{"compound": "Si: silicon with 1 B, 1 P and 1 H added, and 1 Si removed, in charge state +1, structure 64f00c", "method": "PBEsol", "relative energy (starting structure = 0) [eV]": -1.06}